Computed values

Q: What does a mean-field microkinetic model on RPBE//rev-vdW-DF2 (worse than guessing on published processes) give for thermal ALD of NiSi on Ni/Si-terminated NiSi(010) (axes b < a < c) from Ni(Me-amd)2, then SiHCl3, then H2 (doses: 10 Pa for 2 s then 100 Pa for 10 s then 100 Pa for 10 s, with 5 s purges, Me-amd: N,N'-dimethylacetamidinate) (remark: this model missed its lab check; may include a sideways shift of the top layer, which this method favours; growth from the precursor alone may be false; the precursor already loosens a ligand as it lands; the model has no sink for the precursor's carbon, so any that stays limits growth; saturation is unsure, as dense layers rebuild the surface; no growth of NiSi; that may be false, as this functional puts deposition too far uphill; not yet steady)?
A: The net growth per cycle (GPC) of Ni at 100 °C is 0.056 atoms/nm² and the net growth per cycle (GPC) of Si at 100 °C is 0.00 atoms/nm².

Q: What does r2SCAN+rVV10 give for the reaction Cr(CO)6 → Cr(CO)5* + CO (neutral ligand's displacement) on β-Si3N4(0001) with 6.0 NH2 and 6.0 NH per nm² (1.50 nm² cell) (remark: not checked against measurements)?
A: The E_ads of the unreacted molecule (negative = bound) is -0.43 eV, the energy change on going from the separated reactants to the separated products is 0.31 eV, the energy of the adsorbed products relative to the separated reactants, before desorption is 0.20 eV and the desorption energy E_des (gaseous product) is 0.11 eV.

Q: What does G0W0@ωB97X-D3(BJ)//ωB97X-D3(BJ) give for gaseous SbOF (name: fluorooxoantimony) (remark: not checked against measurements)?
A: The IE of occupied level 2, numbered from the top with degenerate levels merged is 11.6 eV, the IE of occupied level 3, numbered from the top with degenerate levels merged is 14.8 eV, the IE of occupied level 4, numbered from the top with degenerate levels merged is 14.9 eV, the IE of occupied level 5, numbered from the top with degenerate levels merged is 18.3 eV, the IE of occupied level 6, numbered from the top with degenerate levels merged is 28.3 eV and the IE of occupied level 7, numbered from the top with degenerate levels merged is 35.9 eV.

Task: estimate the ωB97M-V/SMD//B3LYP-D4 result for the aqueous cleavage of the Si-O bond of Si(OH)2-O in the ring Si(OH)2O(SiH2O)3 (a cluster model of SiO2) by two HF (3 further explicit waters, etchant at 1 mol/L, its parts already together, associative path) (remark: this method missed its lab check).
Answer: G_rel of the reactant complex (RC) at 25 °C, with the infinitely separated reactants set to zero 28.4 kJ mol⁻¹, Gibbs free energy of the first transition state (Si-F bond formation) relative to the separated reactants at 25 °C 50.1 kJ mol⁻¹, ΔG for forming the first intermediate, an adduct, from the separate reactants at 25 °C 49.7 kJ mol⁻¹, Gibbs energy ΔG of the 2nd intermediate (addition complex) relative to the infinitely separated reactants at 25 °C 17.0 kJ mol⁻¹, Gibbs energy ΔG at 25 °C of the third TS referenced to the separated reactants (Si–O bond rupture accompanied by 4 hydrogen transfers) 53.6 kJ mol⁻¹ and Gibbs free energy change from the separated reactants to the product complex at 25 °C 13.2 kJ mol⁻¹

Task: estimate the RPBE on r2SCAN geometries result for an antimony-for-silicon substitution (Sb(Si)) in hexagonal Si2Ta [P6_222] (remark: not checked against measurements).
Answer: Sb impurity formation energy, referenced to bulk Sb and bulk Si 1.93 eV

Q: What does r2SCAN ΔSCF on r2SCAN+rVV10 geometries give for a C atom (in C2H6Al; bonded to 3 H and Al; C-Al 1.95 Å) of the adsorbed product of the step AlHMe2 → AlMe2* + H* on bare Co(0001) (coverage 1.19 per nm²) (remark: its lab check passed, but had no case like this; the product may have lower forms)?
A: The BE(C 1s) relative to the Fermi edge with single-line experimental calibration is 283.20 eV.

Q: What does optB88-vdW//rev-vdW-DF2 give for the reaction Zr(CH3O)(MeCp)2(CH3)(g) + 2 SiH4(g) → ZrSi2(s) + 2 cyclo[C(CH2)CHCHCHCH](g) + 1/2 C2H2(g) + CO(g) + 15/2 H2(g) (remark: this method missed its lab check, putting depositions too far uphill)?
A: The electronic energy of reaction is 7.33 eV, the ΔG at 200 °C with each gas at 1 bar is 1.47 eV, the ΔG at 300 °C with each gas at 1 bar is 0.46 eV and the ΔG at 400 °C with each gas at 1 bar is -0.56 eV.

Task: estimate the r2SCAN+rVV10 result for a slab model of the monoclinic HfO2 (011) surface (P21/c, free-standing, 8 cation layers) (double-sided H2O adsorption, 5 per side per 37 Å² cell) (remark: not checked against measurements).
Answer: expansion (+) or contraction (−) of the 1–2 cation layer spacing relative to bulk (numbering starts at the outermost layer, both faces averaged) 2.5 %, expansion (+) or contraction (−) of the 2–3 cation layer spacing relative to bulk (numbering starts at the outermost layer, both faces averaged) -0.7 %, expansion (+) or contraction (−) of the 3–4 cation layer spacing relative to bulk (numbering starts at the outermost layer, both faces averaged) 1.7 % and expansion (+) or contraction (−) of the 4–5 cation layer spacing relative to bulk (numbering starts at the outermost layer, both faces averaged) -0.4 %

Q: What does hybrid DFT (HSE06) give for an O vacancy near the interface of Al2O3 on In-terminated InP(001) (0.1 Å into the amorphous Al2O3 from interface 1, the upper cation-terminated (001) face of InP against Al2O3, at a site bonded to 1 Al + 2 In) (remark: one site in one model; a metastable level; includes a wider rearrangement of the stack; not converged with the cell's size; a lower structure may be missing; this method missed its lab check; includes rebonding)?
A: The vertical transition level relative to the valence band maximum of InP, q = +2 → +1 is 1.58 eV, the lattice relaxation energy following the vertical +2 → +1 transition is 1.00 eV and the ΔQ (+2/+1) is 8.0 amu^½ Å.

Task: estimate the HSE06+D3(BJ)//r2SCAN+rVV10 result for a supported Sn_2 cluster on a single layer of MoTe2 (best structure from the search, no reaction with the substrate) (remark: the same calculation in r2SCAN+rVV10 missed its lab check).
Answer: −E_form per atom of the adsorbed cluster, relative to isolated adatoms (positive = stable) 0.81 eV, E_(N−1) + E_1 − E_N (adsorbed clusters and isolated adatom) 1.62 eV and cohesive energy per atom of the adsorbed cluster, including its bonding to the surface, vs. free atoms (positive = bound) 2.25 eV

Q: What does DFT-PBEsol give for Al-substituting Co at the [001] symmetric tilt Σ5 (310) grain boundary in CsCl-type IrAl (one impurity atom per 0.85 nm²) (remark: not checked against measurements)?
A: The energy of the solute at its most stable segregation site minus that on a substitutional site in bulk IrAl is -0.17 eV.

Q: What does rev-vdW-DF2 give for the reaction AlCl* → Al* + Cl* on Al/Cu-terminated η2-CuAl(001) (axes b < c < a)?
A: The r(Al···Cl) of the scissile bond in the transition structure is 3.21 Å, the imaginary frequency of the transition state (magnitude, rigid slab) is 64 1/cm, the Bader charge on the adsorbate in the transition state (net) is -0.53 e and the zero-point energy contribution to the forward activation barrier is -0.01 eV.

Task: estimate the DFT-PBEsol result for the band of the bend of SnH bonded to three Si (2 modes per cell) at the reacting site before the step H* + H* → H2(g) (at neighbouring atoms of two dimers in one row (Si-H and Sn-H)) on Si(001)-(2×1):H surface (cell area 2.4 nm²).
Answer: intensity-weighted average harmonic wavenumber 437 1/cm

Task: estimate the TASK result for the O-for-C substitution in the near-interface region of SiO2 on polar-oriented 4H-SiC (0.1 Å from the C-face 4H-SiC (000-1) interface (interface 2) into the amorphous SiO2, bonded to 4 Si) (remark: one site in one model; the same calculation in HSE06 missed its lab check).
Answer: defect effective U parameter centered on charge state +1 0.09 eV

Task: estimate the LAK on r2SCAN geometries result for a Ga atom (bonded to 4 O at 1.84 to 1.89 Å) (the higher in coupling of 2 such) in amorphous phase of In-Ga-Zn-O with 1:4:1 cation stoichiometry (pristine structure from quench run 3) (remark: such values missed their lab check; a learned potential made the glass).
Answer: ⁷¹Ga quadrupole coupling C_Q (eQV_zz/h) 13.3 MHz

Q: What does LAK on r2SCAN geometries give for an In atom (bonded to 6 O at 2.14 to 2.45 Å) in amorphous In-Ga-Zn oxide (In:Ga:Zn = 2:3:1) (defect-free, quenched sample 8) (remark: such values missed their lab check, which had only other elements; a learned potential made the glass)?
A: The ¹¹⁵In NQCC (C_Q) is 206 MHz.

Q: What does DFT-PBEsol give for the band of the O-H stretch of OH bonded to Hf (one mode per cell) at the reacting site after the step (O)2HfCl2* + H2O → (O)2HfCl(OH)* + HCl (earlier: HfCl4 binds at O-H and loses Cl as HCl, then the grafted group loses Cl as HCl to another O-H) on amorphous SiO2 with 4.1 OH per nm² (1.5 nm² cell) (remark: such values missed their lab check in r2SCAN+rVV10; one small patch, and a learned potential made the glass; the product may have lower forms)?
A: The harmonic frequency ω is 3785 1/cm.

Q: What does BEEF-vdW on rev-vdW-DF2 geometries give for an ordered monolayer of the carboxylic acid C9H18O2 (R-COOH → RCOO* + ½ H2, R = octyl) on clean Cu(110) (grafting density 4.46 molecules/nm², 2 per simulation cell) (remark: this kind of calculation missed its lab check; such changes were mostly too negative; a thicker slab binds a little more weakly)?
A: The coating-induced work function change is -0.13 eV.

Q: What does LAK on r2SCAN geometries give for InN (P63mc) at a doping level of 2.0×10²¹ cm⁻³ (6.25% substitution of In by Ge) (periodically doped with neutral impurities, r2SCAN cell parameters from before doping, excluding SOC) (remark: not checked against measurements)?
A: The calculated host E_g without dopants is 0.349 eV.

Q: What does harmonic transition-state theory on r2SCAN+rVV10//rev-vdW-DF2 give for the surface reaction SiHCl3* → SiCl3* + H* on the silicon-terminated (111) face of C54-phase TiSi2 at an initial N(CH3)2 coverage of 3.7 per nm² (surface cell area 1.36 nm²) (remark: the same calculation in rev-vdW-DF2 missed its lab check on clean surfaces' barriers; the barrier may be too high, as the path starts above the reactants' lowest state; the layer rearranges into a higher form than its reference, and a lower one may exist; DFT didn't follow the whole path; may be too fast, as any rise to the separated fragments isn't counted)?
A: The log10 k_fwd (s⁻¹) at 200 °C is -0.4, the log10 k_fwd (s⁻¹) at 300 °C is 1.7, the log10 k_fwd (s⁻¹) at 400 °C is 3.2 and the log₁₀ of the reaction probability per gas-surface collision at 300 °C, without blocking by the layer is -11.0.

Q: What does hybrid DFT (HSE06) give for a rhodium-for-aluminum substitution (Rh(Al)) in cubic Al4AsSb3 [P-43m] (alloy with an ordered atomic arrangement) (remark: spin-orbit coupling matters here, and is left out; less sure for a partly filled d or f shell; a charge may not be stable)?
A: The (2−/−) defect level above the top of the valence band is 1.35 eV and the (2−/−) defect level below the bottom of the conduction band is 0.07 eV.

Q: What does DD-PBE0 on HSE06 geometries give for the germanium–vacancy complex (Ge(La)–Vac(O)) in A-La2O3 (charge 0, spin 1/2, on the O site with 4 La at a mean 2.39 Å, about Cs symmetry, nucleus: La with 6 O at 2.36 to 2.56 Å, 3.97 Å from the atom with the most spin, mean of 2 alike) (remark: this charge is never the stable one; the isotropic part lacks core polarization)?
A: The ¹³⁹La isotropic hyperfine coupling constant is 30.0 MHz and the ¹³⁹La dipolar hyperfine term A_dip (A∥ = A_iso + 2A_dip) is 5.17 MHz.

Task: estimate the HSE06 on r2SCAN geometries result for an In atom (bonded to 5 O; 3.19 Å from the defect) at an O vacancy with one H 2.8 Å away (charge -1; as H on metal; the missing O was bonded to 3 In; the metals nearest to the vacant site are In at 1.9 Å, In at 2.0 Å, In at 2.5 Å, In at 3.1 Å and In at 3.2 Å) in amorphous phase of In-Ga-Zn-O with 4:2:3 cation stoichiometry (remark: such values missed their lab check, which had only other elements; a learned potential made the glass; metals trap two of the electrons, and in HSE06 such forms are almost never as stable as charge +1).
Answer: ¹¹⁵In NQCC (C_Q) 91 MHz

Task: estimate the LAK on r2SCAN geometries result for an O atom (neighbours Ga at 1.85 Å (which has 4 O), In at 2.07 Å (4 O), In at 2.22 Å (5 O); 2.97 Å from the defect) at an O vacancy holding one H (charge 0; as H on metal; the missing O was bonded to 4 In; nearest metals In at 2.1 Å, In at 2.1 Å, In at 2.1 Å, In at 2.6 Å and In at 2.9 Å) in amorphous phase of In-Ga-Zn-O with 3:2:1 cation stoichiometry (remark: not checked against measurements; a learned potential made the glass; it may ionize in a larger cell; this form is never the stable one in HSE06).
Answer: isotropic component of the ¹⁷O hyperfine tensor -20.1 MHz, ¹⁷O hyperfine tensor eigenvalue closest to zero -10.7 MHz, principal ¹⁷O hyperfine coupling constant of intermediate magnitude -10.8 MHz and largest-magnitude principal value of the ¹⁷O hyperfine tensor -38.9 MHz

Task: estimate the DFT (r2SCAN) result for an O atom (bonded to 1 In, 1 Ga and 1 Zn; 2.73 Å from the defect) at an O vacancy holding one H (charge +1; as H on metal; the missing O was bonded to 2 Ga and 1 Zn; nearest metals Ga at 1.7 Å, Zn at 2.2 Å, Ga at 2.9 Å, Ga at 3.0 Å and Zn at 3.3 Å) in amorphous phase of In-Ga-Zn-O with 1:2:1 cation stoichiometry (remark: not checked against measurements; a learned potential made the glass; includes a lasting rearrangement of the glass; without the cell's charged background, about 0.2 eV higher per unit of positive charge; with the core hole its sign may differ).
Answer: O 1s binding energy shift in the initial-state approximation, relative to the O mean in the pristine film 0.12 eV and initial-state oxygen 1s core-electron binding energy minus that of the same atom without the defect 0.06 eV

Task: estimate the rev-vdW-DF2 result for the surface reaction SiH2I2* → SiH2I* + I* over CoSi(100) (Co/Si termination) at a Me-amd coverage of 3.2 per nm² (1.56 nm² cell, Me-amd: N,N'-dimethylacetamidinate) (remark: this method missed its lab check on clean surfaces' barriers; it may split as it lands; the layer has a lower arrangement that the search missed; the saddle has no imaginary mode on a rigid slab; the saddle is mainly another motion than the bond's breaking).
Answer: transition-state energy relative to the adsorbed reactant 0.40 eV

Q: What does r2SCAN + T-matrix and Boltzmann transport give for a molybdenum-for-aluminum substitution (Mo(Al)) in w-AlN (defect conc. 1E20/cm3, q = -1, 4 unpaired e⁻, excl. free-carrier scattering) (remark: this method missed its lab check on dopants that give free carriers; leaves out scattering by the defect's spin or reorientation; rough, as an atom is too loosely held to be harmonic)?
A: The mean phonon-defect scattering rate τ⁻¹ at 2 THz from the mass perturbation V_M alone is 0.95 ns⁻¹, the mean phonon-defect scattering rate τ⁻¹ at 3 THz from the mass perturbation V_M alone is 7.3 ns⁻¹, the mean phonon-defect scattering rate τ⁻¹ at 4 THz from the mass perturbation V_M alone is 49 ns⁻¹, the mean phonon-defect scattering rate τ⁻¹ at 6 THz from the mass perturbation V_M alone is 190 ns⁻¹, the mean phonon-defect scattering rate τ⁻¹ at 8 THz from the mass perturbation V_M alone is 59 ns⁻¹ and the mean phonon-defect scattering rate τ⁻¹ at 12 THz from the mass perturbation V_M alone is 64 ns⁻¹.

Q: What does DD-r2SCAN give for N on As's site next to Si on Ga's site in zinc-blende GaAs [F-43m] (in its lowest form at each charge)?
A: The trace of the relaxation volume tensor for q = -1, E_F at the VBM is -24.1 Å^3, the relaxation volume in charge state -1 with the Fermi level at the conduction band minimum is -42.3 Å^3, the min. slope of formation energy vs. (001) biaxial tensile strain across orientational variants of the defect, q = -1, E_F = VBM is 101 meV/%, the largest (most positive) strain derivative of the formation energy among defect orientations, (001) biaxial tension, charge state -1, Fermi level at the valence band maximum is 185 meV/%, the dE_f/dε for uniaxial stress ∥ [110] (ε > 0 in tension, q = -1, E_F = E_VBM, min. over orientations) is -29 meV/% and the strain coefficient of the formation energy (tension positive) for uniaxial loading along [110] with free lateral relaxation, most positive over orientations, charge -1, Fermi level at E_V is 128 meV/%.

Q: What does ωB97M-V//ωB97X-D3(BJ) give for gaseous Co(acac)(C2H4)⁻ (anion of: (acetylacetonato)(ethylene)cobalt)?
A: The multiplicity of the most stable spin state is 2.

Q: What does r2SCAN on HSE06 geometries give for the carbon–fluorine complex (C(O)–F(O)) in bixbyite In2O3 [Ia-3] (spin-1/2 center with charge 0 and roughly C1 symmetry) (remark: this charge is never the stable one)?
A: The total carbon spin population is 0.67 electrons, the total fluorine spin population is 0.01 electrons, the total indium spin population is 0.08 electrons and the total oxygen spin population is 0.24 electrons.

Q: What does HSE06 on r2SCAN geometries give for a Zn atom (bonded to 4 O; 3.09 Å from the defect) at an O vacancy holding two H (charge +2; as one H on metal and a hydroxyl; the missing O was bonded to 2 In and 1 Ga; nearest metals Ga at 1.8 Å, In at 2.3 Å, In at 2.4 Å, Zn at 3.4 Å and Zn at 3.7 Å) in amorphous phase of In-Ga-Zn-O with 5:1:6 cation stoichiometry (remark: such values missed their lab check; a learned potential made the glass)?
A: The ⁶⁷Zn quadrupole coupling constant (C_Q) is 27.6 MHz.

Q: What does r2SCAN on r2SCAN+rVV10 geometries give for a C atom (in C2H5; bonded to 2 H and C, and to Ge of the surface) of the adsorbed product of the step Ge-H* + ZnEt2 → Ge-Et* + ZnHEt on Ge(100)-(2×1) with two H atoms per dimer, one at each end (coverage = 0.78/nm2) (remark: the product may have lower forms)?
A: The ground-state q_Bader(C) is -0.30 e, the final-state Bader charge of C, including the core-hole charge is -1.17 e and the screening electrons gained by the adsorbate with the core hole (Bader count, which overstates charge transfer) is 0.49.